Task: estimate the BLYP result for a sheet of C.
Answer: lowest Γ-point phonon frequency excluding acoustic modes (imaginary reported as negative) 874.0 cm⁻¹

Task: estimate the GGA-PBEsol result for triclinic Hf₂ZrSi₃N₈ (space group P1, No. 1) (+2% biaxial strain in the (010) plane, other dimensions held).
Answer: directional harmonic mean hole mass ⟨1/mh*⟩⁻¹ 1.423 m_e, elastic strain energy 9.663 meV atom⁻¹ and average in-plane stress (σxx + σyy)/2 (tensile > 0) 6.665 GPa